DFT results

[HSE06] MgHfPt₂ in No. 225: calculated energy gap = 0.00 eV